Simulation summary

GaN (P63mc, no. 186), Ga-site Al at a full basal ⟨a⟩ screw dislocation, Burgers vector 1/3⟨11-20⟩, line along ⟨11-20⟩, core structure: shuffle set, in the middle of a six-membered ring, one defect per 12.7 Å of line | HSE06 on r2SCAN geometries (remark: the same calculation in r2SCAN missed its lab check in Si) | binding energy to the dislocation (positive if they attract, Fermi level 0.16 eV above the valence band) -0.01 eV | binding energy to the dislocation (positive if they attract, Fermi level 2.98 eV above the valence band) -0.01 eV
Rh (Fm-3m, no. 225), substitutional Ge on the Rh site at the 1/2⟨110⟩ 60° dislocation, Burgers vector b = 1/2⟨110⟩, ξ = ⟨110⟩, glide on (111), linear defect density of 1 per 8.0 Å | r2SCAN on PBEsol geometries (remark: this method missed its lab check in other metals) | binding energy to the dislocation (positive if they attract) 0.40 eV
Si (Fd-3m, no. 227), Pt dopant at an Si lattice site, 1/2⟨110⟩{001} Lomer edge dislocation,, Burgers vector 1/2⟨110⟩, line along ⟨110⟩, glide plane (001), core structure: 5/7 ring, one defect per 15.4 Å of line | DFT (r2SCAN) (remark: this method missed its lab check; the crystal between the cell's cores is strongly sheared) | binding energy to the dislocation (positive if they attract, charge 0) 1.16 eV
Ir (Fm-3m, no. 225), substitutional Ar on the Ir site at the 1/2⟨110⟩ edge dislocation, Burgers vector b = 1/2⟨110⟩, ξ = ⟨112⟩, glide on (111), linear defect density of 1 per 9.4 Å | RPBE on PBEsol geometries (remark: the same calculation in r2SCAN missed its lab check in other metals; the core shifts or is rebuilt, so it depends on the defects' spacing) | binding energy to the dislocation (positive if they attract) 3.27 eV
Co (P63/mmc, no. 194), Ag replacing Co at the 1/3⟨11-20⟩(0001) edge dislocation, Burgers vector b = 1/3⟨11-20⟩, dislocation line ∥ ⟨1-100⟩, glide plane (0001), defect spacing along the line 8.7 Å | RPBE (remark: the same calculation in r2SCAN missed its lab check in other metals) | binding energy to the dislocation (positive if they attract) 0.54 eV
Ru (P63/mmc, no. 194), Cr_Ru at an edge ⟨a⟩ dislocation with a prismatic glide plane, b = 1/3⟨11-20⟩, line direction [0001], slip plane (1-100), one defect per 8.5 Å of dislocation line | DFT-PBEsol (remark: the same calculation in r2SCAN missed its lab check in other metals) | binding energy to the dislocation (positive if they attract) 0.51 eV
SiC (P63mc, no. 186), interstitial hydrogen at the basal 90° Shockley partial with an silicon core, 4H polytype, Burgers vector 1/3⟨1-100⟩, line along ⟨11-20⟩, glide plane (0001), core structure: glide set, with the double-period reconstruction, one defect per 12.3 Å of line | dielectric-dependent r2SCAN hybrid on r2SCAN geometries (remark: the same calculation in r2SCAN missed its lab check in Si) | binding energy to the dislocation (positive if they attract, charge +1) 1.51 eV
Ti (P63/mmc), Zn on Ti's site at the prismatic ⟨a⟩ edge dislocation, Burgers vector 1/3⟨11-20⟩, line along [0001], glide plane (1-100), one defect per 9.2 Å of line | DFT-PBEsol (remark: the same calculation in r2SCAN missed its lab check in other metals) | binding energy to the dislocation (positive if they attract) 0.34 eV